{"formula": "cubic CsKS", "sg": "F-43m, #216", "xc": "PBEsol", "lowest zone-centre optic mode frequency (negative when imaginary) [cm^-1]": 90.22, "average high-frequency dielectric constant": 3.423, "polarization-averaged long-wavelength refractive index": 1.850, "optical birefringence (extraordinary minus ordinary)": 0.000}
{"formula": "monoclinic Sr₄ZnCdP₂As₂", "sg": "Pm, #6", "xc": "SevenNet-l3i5 (machine-learned potential)", "lowest zone-centre optic mode frequency (negative when imaginary) [cm^-1]": 47.89}
{"formula": "orthorhombic La₂Ru₂Zn", "sg": "Immm, #71", "xc": "PBEsol", "lowest zone-centre optic mode frequency (negative when imaginary) [cm^-1]": 57.46}
{"formula": "NiAs-type IrSn", "case": "+1.5% biaxial strain in the (11-20) plane, other dimensions held", "xc": "optB88-vdW", "lowest zone-centre optic mode frequency (negative when imaginary) [cm^-1]": 84.96}
{"formula": "CaYB2O6", "sg": "R-3", "case": "on the lattice of BaYB2O6", "xc": "r2SCAN", "lowest zone-centre optic mode frequency (negative when imaginary) [cm^-1]": 93.62}
{"formula": "rhombohedral InSbTe₃", "sg": "R3m, #160", "xc": "r²SCAN+D3(BJ)", "lowest zone-centre optic mode frequency (negative when imaginary) [cm^-1]": 36.94}
{"formula": "rhombohedral GaAl₃N₄", "sg": "R-3m, #166", "xc": "PBEsol", "lowest zone-centre optic mode frequency (negative when imaginary) [cm^-1]": 149.8, "average κ_L at 300 K [W m⁻¹ K⁻¹]": 19.12, "lattice thermal conductivity perpendicular to the c axis at 300 K [W m⁻¹ K⁻¹]": 23.02, "lattice contribution to the c-axis thermal conductivity at 300 K [W m⁻¹ K⁻¹]": 11.32, "κ_l,avg (300 K, no isotope scattering) [W m⁻¹ K⁻¹]": 19.23}
{"formula": "trigonal RaMgPH", "sg": "P3m1, #156", "xc": "r2SCAN", "lowest zone-centre optic mode frequency (negative when imaginary) [cm^-1]": 120.2, "average high-frequency dielectric constant": 6.678, "polarization-averaged long-wavelength refractive index": 2.584, "optical birefringence (extraordinary minus ordinary)": -0.071}
{"formula": "monoclinic ZrTi₂O₆", "sg": "Cm, #8", "case": "at 7.5 GPa", "xc": "PBEsol", "lowest zone-centre optic mode frequency (negative when imaginary) [cm^-1]": 122.8, "average high-frequency dielectric constant": 5.958, "polarization-averaged long-wavelength refractive index": 2.441}
{"formula": "tetragonal TiRh₂Al₃", "sg": "P4/mmm, #123", "case": "+1.5% biaxial strain in the (001) plane", "xc": "PET-OMat-S (machine-learned potential)", "lowest zone-centre optic mode frequency (negative when imaginary) [cm^-1]": 104.8}
{"formula": "cubic V₆CuPd", "sg": "Pm-3, #200", "xc": "SevenNet-0 (machine-learned potential)", "lowest zone-centre optic mode frequency (negative when imaginary) [cm^-1]": 107.0}
{"formula": "rock-salt CaO", "sg": "Fm-3m", "case": "+1% biaxial strain in the (110) plane", "xc": "PBEsol0", "lowest zone-centre optic mode frequency (negative when imaginary) [cm^-1]": 269.3}
{"formula": "Ir2Rh2Cu", "sg": "Cm", "case": "at 20 GPa", "xc": "r2SCAN", "lowest zone-centre optic mode frequency (negative when imaginary) [cm^-1]": 159.8}
{"formula": "TiCo3B", "sg": "Pm-3m", "xc": "r2SCAN", "lowest zone-centre optic mode frequency (negative when imaginary) [cm^-1]": 137.4}
{"formula": "rhombohedral GaAl₃SbAs₃", "sg": "R3m, #160", "case": "-1.2% uniaxial strain along [1-100]", "xc": "r2SCAN", "lowest zone-centre optic mode frequency (negative when imaginary) [cm^-1]": 47.37}
{"formula": "hexagonal Mn₅Co", "sg": "P-62m, #189", "xc": "MEAM (force field)", "lowest zone-centre optic mode frequency (negative when imaginary) [cm^-1]": 118.5}
{"formula": "rhombohedral TiTe₂", "sg": "R-3m, #166", "xc": "HSE06+D3(BJ)", "lowest zone-centre optic mode frequency (negative when imaginary) [cm^-1]": 104.2}
{"formula": "orthorhombic TaMo₅", "sg": "Cmmm, #65", "xc": "PBEsol", "lowest zone-centre optic mode frequency (negative when imaginary) [cm^-1]": 160.1}
{"formula": "tetragonal CuAgZnGeS₄", "sg": "I-4, #82", "xc": "PBEsol", "lowest zone-centre optic mode frequency (negative when imaginary) [cm^-1]": 57.68}
{"formula": "tetragonal ThNBr", "sg": "P4/nmm, #129", "case": "-0.5% biaxial strain in the (001) plane", "xc": "PET-OMat-S (machine-learned potential)", "remark": "doubtful: it relaxed to a cell whose proportions differ from the given one's by over 8%", "lowest zone-centre optic mode frequency (negative when imaginary) [cm^-1]": 60.84}
{"formula": "MAX-phase Zr₂InN", "case": "-1% biaxial strain in the (11-20) plane", "xc": "PET-OMAD-S (machine-learned potential)", "lowest zone-centre optic mode frequency (negative when imaginary) [cm^-1]": 60.37}
{"formula": "tetragonal TiRu₂Sb", "sg": "P4/mmm, #123", "xc": "PET-MAD-S 1.6 (machine-learned potential)", "lowest zone-centre optic mode frequency (negative when imaginary) [cm^-1]": 93.31}
{"formula": "rhombohedral In₄AlAsSb₄", "sg": "R3m, #160", "xc": "PBEsol", "lowest zone-centre optic mode frequency (negative when imaginary) [cm^-1]": 25.69}
{"formula": "monoclinic Ag₃PdNi", "sg": "P2/m, #10", "case": "at 16 GPa", "xc": "r2SCAN", "remark": "doubtful", "lowest zone-centre optic mode frequency (negative when imaginary) [cm^-1]": 55.84}
{"formula": "tetragonal Ca₂ZnNSb", "sg": "P4/mmm, #123", "xc": "PET-MAD-S 1.6 (machine-learned potential)", "lowest zone-centre optic mode frequency (negative when imaginary) [cm^-1]": 66.73}
{"formula": "rhombohedral Hf₃Bi₂", "sg": "R-3m, #166", "xc": "PET-OMat-S (machine-learned potential)", "lowest zone-centre optic mode frequency (negative when imaginary) [cm^-1]": 47.08}
{"formula": "rock-salt NaCl", "case": "+2.4% biaxial strain in the (110) plane, other dimensions held", "experiment": "unstrained NaCl (Fm-3m): refractive index = 1.54 (visible); unstrained NaCl (NaCl type, Fm-3m): electronic permittivity = 2.3", "xc": "PBEsol", "lowest zone-centre optic mode frequency (negative when imaginary) [cm^-1]": 135.6, "average high-frequency dielectric constant": 2.527, "polarization-averaged long-wavelength refractive index": 1.590}
{"formula": "monoclinic SrGeAs₂O₈", "sg": "C2/m, #12", "xc": "r²SCAN+D3(BJ)", "lowest zone-centre optic mode frequency (negative when imaginary) [cm^-1]": 36.86, "average high-frequency dielectric constant": 3.134, "polarization-averaged long-wavelength refractive index": 1.770}
{"formula": "hexagonal Be₃P₂", "sg": "P6₃/mmc, #194", "xc": "r2SCAN", "lowest zone-centre optic mode frequency (negative when imaginary) [cm^-1]": -270.9, "average high-frequency dielectric constant": 9.309, "polarization-averaged long-wavelength refractive index": 3.051, "optical birefringence (extraordinary minus ordinary)": 0.274}
{"formula": "tetragonal GaAl₅P₆", "sg": "P-4m2, #115", "case": "at 4 GPa", "xc": "r2SCAN", "remark": "doubtful: the differences between the cells may be largely numerical noise or rounding", "lowest zone-centre optic mode frequency (negative when imaginary) [cm^-1]": 79.08}
{"formula": "tetragonal NaBaAgSnS₄", "sg": "I-4, #82", "xc": "PET-OMat-S (machine-learned potential)", "lowest zone-centre optic mode frequency (negative when imaginary) [cm^-1]": 21.90}
{"formula": "CdGa4Bi4S", "sg": "R3m", "xc": "MACE-MPA-0 (machine-learned potential)", "lowest zone-centre optic mode frequency (negative when imaginary) [cm^-1]": 22.14}